Cu(111) with adsorbed CF₂C(O)CC(CF₃)O was studied in rev-vdW-DF2, where its d_min(O–Cu), adsorbate O to surface Cu equals 1.99 Å, its d_min(C–Cu), adsorbate C to surface Cu equals 1.99 Å, its maximum O-C bond length within the adsorbate equals 1.29 Å, its longest carbon-carbon bond length in the adsorbate equals 1.54 Å and its maximum C-F bond length within the adsorbate equals 1.35 Å.